crystal	case	method	remark	energy required to break the bond at T = 0 K [eV]
gas-phase dissociation AlCl3(NMe3) → AlCl3 + NMe3	-	r2SCAN-D4//ωB97X-D3(BJ)	not checked against measurements	1.85
the gas-phase dissociation SiCl2(OMe) → SiCl(OMe) + Cl	-	ωB97M-V//ωB97X-D3(BJ)	not checked against measurements	2.56
gas-phase dissociation PdMe2 → PdMe + CH3	-	B2GP-PLYP-D3(BJ)//ωB97X-D3(BJ)	not checked against measurements	2.26
dissociation of gaseous TiF(NH2) into TiF and NH2	-	r2SCAN-D4//ωB97X-D3(BJ)	not checked against measurements	3.95
the gas-phase dissociation IrFCl3 → IrCl3 + F	-	r2SCAN-D4//ωB97X-D3(BJ)	not checked against measurements	3.58
reaction AsOCl2(g) → AsCl2(g) + O(g)	-	CCSD(T)//ωB97X-D3(BJ)	not checked against measurements	3.31
the gas-phase dissociation SiMe3(CH2tBu) → SiMe2(CH2tBu) + CH3	-	ωB97M-V//ωB97X-D3(BJ)	not checked against measurements	3.97
reaction SiFClBr(g) → SiFBr(g) + Cl(g)	-	B2GP-PLYP-D3(BJ)//ωB97X-D3(BJ)	not checked against measurements	2.77
gas-phase dissociation SiH2(NEt2)2 → SiH(NEt2)2 + H	-	ωB97M-V//ωB97X-D3(BJ)	not checked against measurements	3.98
gas-phase dissociation SnMe(vinyl) → SnMe + C2H3	-	PBE0-D3(BJ)//ωB97X-D3(BJ)	not checked against measurements	2.71
gas-phase dissociation PtMe2 → PtMe + CH3	-	r2SCAN-D4//ωB97X-D3(BJ)	not checked against measurements; includes a large, rough spin-orbit shift	2.81
the gas-phase dissociation GeFBr2 → GeFBr + Br	-	B2GP-PLYP-D3(BJ)//ωB97X-D3(BJ)	not checked against measurements	1.33
gas-phase dissociation Ta(NEt)F3 → TaF3 + NEt	-	PBE0-D3(BJ)//ωB97X-D3(BJ)	not checked against measurements	5.79
the gas-phase dissociation GeH3(OSiMe3) → GeH3 + OSiMe3	-	ωB97M-V//ωB97X-D3(BJ)	not checked against measurements	4.38
gas-phase dissociation GaMe2(NH2) → GaMe2 + NH2	-	r2SCAN-D4//ωB97X-D3(BJ)	not checked against measurements	3.78
gas-phase dissociation C2H3F → CHF=CH + H	parent molecule: fluoroethylene	B2GP-PLYP-D3(BJ)//ωB97X-D3(BJ)	not checked against measurements	4.85
gas-phase dissociation TaCl2(OEt) → TaCl2 + OEt	-	CCSD(T)//ωB97X-D3(BJ)	not checked against measurements; a ground state's spin is unsure; a structure keeps a stray imaginary mode	5.21
the gas-phase dissociation NbF5(CO) → NbF4(CO) + F	-	PBE0-D3(BJ)//ωB97X-D3(BJ)	not checked against measurements	5.04
reaction NiHBr(g) → NiH(g) + Br(g)	-	CCSD(T)//ωB97X-D3(BJ)	not checked against measurements	2.80
reaction MoO2F2(g) → MoO2F(g) + F(g)	-	CCSD(T)//ωB97X-D3(BJ)	not checked against measurements; some of this molecule's thresholds have a large triples correction	5.60
gas-phase dissociation FeCpCl(CO) → FeCl(CO) + Cp	-	PBE0-D3(BJ)//ωB97X-D3(BJ)	not checked against measurements; a ground state's spin is unsure	2.37
gas-phase dissociation GaCl2(NEt2) → GaCl(NEt2) + Cl	-	B2GP-PLYP-D3(BJ)//ωB97X-D3(BJ)	not checked against measurements	4.33
gas-phase dissociation GaMe(OiPr) → GaMe + OiPr	-	B2GP-PLYP-D3(BJ)//ωB97X-D3(BJ)	not checked against measurements	2.46
dissociation of gaseous MnBr(CO)5 into MnBr(CO)4 and CO	-	B2GP-PLYP-D3(BJ)//ωB97X-D3(BJ)	not checked against measurements	1.40
reaction PtBr3(g) → PtBr2(g) + Br(g)	-	r2SCAN-D4//ωB97X-D3(BJ)	not checked against measurements	1.70
gas-phase dissociation Al(OMe)3 → Al(OMe)2 + OCH3	-	r2SCAN-D4//ωB97X-D3(BJ)	not checked against measurements	4.58
reaction PCl3(g) → PCl2(g) + Cl(g)	-	PBE0-D3(BJ)//ωB97X-D3(BJ)	not checked against measurements	3.24
the gas-phase dissociation GaMe(OMe)2 → Ga(OMe)2 + CH3	-	r2SCAN-D4//ωB97X-D3(BJ)	not checked against measurements	2.95
gas-phase dissociation PH2(NHMe) → PH(NHMe) + H	-	r2SCAN-D4//ωB97X-D3(BJ)	not checked against measurements	3.04
reaction SiFCl2(g) → SiCl2(g) + F(g)	-	PBE0-D3(BJ)//ωB97X-D3(BJ)	not checked against measurements	4.63
the gas-phase dissociation MgH(vinyl) → Mg(vinyl) + H	-	r2SCAN-D4//ωB97X-D3(BJ)	not checked against measurements	2.84
reaction NbH2(g) → NbH(g) + H(g)	-	r2SCAN-D4//ωB97X-D3(BJ)	not checked against measurements	2.62